Calculated properties

According to r²SCAN, stannite copper magnesium tin sulfide has a net magnetization of 0.0 μB/atom.

At the PBE level, Y3Al (P63/mmc) shows a net magnetization of 0.0 μB/atom.

According to r²SCAN, magnesium hexafluorostannate (MgSnF6) (Fm-3m) has a net magnetization of 0.0 μB/atom.

According to PBEsol, rubidium silicofluoride (Rb2SiF6) (P-3m1) has a net magnetization of 0.0 μB/atom.

According to r²SCAN, Pt2MoSi3 (Pmc21) has a net magnetization of 0.0 μB/atom.

At the r²SCAN level, ordered CsIn0.5Al0.5F3 (Fm-3m) shows a net magnetization of 0.0 μB/atom.

According to HSE06+D3, half-Heusler RhThSb has a net magnetization of 0.0 μB/atom.

At the PBEsol level, Nb3Tl (Pm-3n) shows a net magnetization of 0.0 μB/atom.

According to r2SCAN+rVV10, rock-salt indium(II) telluride has a net magnetization of 0.0 μB/atom.

At the r²SCAN level, PtHg (R-3m) shows a net magnetization of 0.0 μB/atom.

At the r²SCAN level, half-Heusler BiMgLi shows a net magnetization of 0.0 μB/atom.

At the r2SCAN+rVV10 level, Ba2SbCl (R-3m) shows a net magnetization of 0.0 μB/atom.

According to r2SCAN+rVV10, LiKTe (P63/mmc) has a net magnetization of 0.0 μB/atom.

According to r²SCAN, TlKSe2 (R-3m) has a net magnetization of 0.0 μB/atom.

At the HSE06 level, sodium metagallate (NaGaO2) (R-3m) shows a net magnetization of 0.0 μB/atom.

According to r²SCAN, elpasolite AlKCs2F6 has a net magnetization of 0.0 μB/atom.